## adsorbate-free Ir(111) surface, ordered monolayer of the alkyne C12H5F17 (R-C≡CH → RCC* + ½ H2, R = 1H,1H,2H,2H-perfluorodecyl)
r2SCAN+rVV10 on rev-vdW-DF2 geometries results
remark: this kind of calculation missed its lab check
most stable coverage by energy per molecule (among 2.24, 2.62 and 3.14): 2.62 molecules/nm²

## bare (100) surface of ZrN, ordered monolayer of the thiol C10H5F17S (R-SH → RS* + ½ H2, R = 1H,1H,2H,2H-perfluorodecyl)
rev-vdW-DF2 results
remark: this kind of calculation missed its lab check
most stable coverage by energy per molecule (among 2.73, 3.18 and 3.82): 2.73 molecules/nm²

## adsorbate-free Ta(110) surface, ordered monolayer of the phosphonic acid C4H11O3P (R-PO(OH)2 → RPO3* + H2, R = butyl)
r2SCAN+rVV10 on rev-vdW-DF2 geometries results
remark: this kind of calculation missed its lab check
most stable coverage by energy per molecule (among 3.72, 4.35 and 5.21): 3.72 molecules/nm²

## bare AlN(10-10), ordered monolayer of the sulfonic acid C10H5F17O3S (R-SO3H → RSO3* + H*, R = 1H,1H,2H,2H-perfluorodecyl, H* on a surface anion)
BEEF-vdW on rev-vdW-DF2 geometries results
remark: this kind of calculation missed its lab check
most stable coverage by energy per molecule (among 2.16, 2.59 and 3.24): 3.24 molecules/nm²

## clean rutile TiO2(110), ordered monolayer of the thiol C12H23F3S (R-SH → RS* + H*, R = 12,12,12-trifluorododecyl, H* on a surface anion)
BEEF-vdW on rev-vdW-DF2 geometries results
remark: this kind of calculation missed its lab check; sensitive to the slab's thickness; at one density or more, not every molecule is bonded to the surface; at one density or more, protons moved, so the layer isn't quite the equation's product
most stable coverage by energy per molecule (among 2.61, 3.49 and 3.92): 2.61 molecules/nm²

## adsorbate-free Rh(111) surface, ordered monolayer of C6H6O (R-OH → RO* + ½ H2, R = phenyl)
BEEF-vdW on rev-vdW-DF2 geometries results
remark: this kind of calculation missed its lab check; at one density or more, a ring has leant over, and binds through its carbons
most stable coverage by energy per molecule (among 3.22, 4.02 and 4.6): 4.02 molecules/nm²

## bare (110) surface of NiAl, ordered monolayer of the phosphonic acid C11H23O3P (R-PO(OH)2 → RPO3H* + ½ H2, R = undec-10-enyl)
r2SCAN+rVV10 on rev-vdW-DF2 geometries results
remark: this kind of calculation missed its lab check
most favorable packing density by energy per molecule (3.46 or 4.33): 4.33 molecules/nm²

## bare CoSi2(111), ending in a Si-Co-Si trilayer, ordered monolayer of the thiol C12H26S (R-SH → RS* + ½ H2, R = dodecyl)
BEEF-vdW on rev-vdW-DF2 geometries results
remark: this kind of calculation missed its lab check
most stable coverage by energy per molecule (among 3.28, 4.1 and 5.47): 3.28 molecules/nm²

## adsorbate-free Pt(111) surface, ordered monolayer of the phosphonic acid C8H19O3P (R-PO(OH)2 → RPO3H* + ½ H2, R = octyl)
rev-vdW-DF2 results
remark: this kind of calculation missed its lab check; at one density or more, includes a rearrangement of the surface
most stable coverage by energy per molecule (among 3.75, 4.28 and 5): 3.75 molecules/nm²

## adsorbate-free Cu(100) surface, ordered monolayer of the phosphonic acid C11H23O3P (R-PO(OH)2 → RPO3H* + ½ H2, R = undec-10-enyl)
BEEF-vdW on rev-vdW-DF2 geometries results
remark: this kind of calculation missed its lab check; at one density or more, a proton has passed between the heads, so the equation gives their average form
most stable coverage by energy per molecule (among 3.94, 4.51 and 5.26): 4.51 molecules/nm²

## bare WC(0001), ending in W, ordered monolayer of the phosphonic acid C8H19O3P (R-PO(OH)2 → RPO3H* + ½ H2, R = octyl)
r2SCAN+rVV10 on rev-vdW-DF2 geometries results
remark: this kind of calculation missed its lab check
most stable coverage by energy per molecule (among 3.42, 3.9 and 4.55): 4.55 molecules/nm²

## bare W(110), ordered monolayer of the thiol C8H18S (R-SH → RS* + ½ H2, R = octyl)
optB88-vdW on rev-vdW-DF2 geometries results
remark: this kind of calculation missed its lab check
most stable coverage by energy per molecule (among 3.54, 4.04 and 4.72): 3.54 molecules/nm²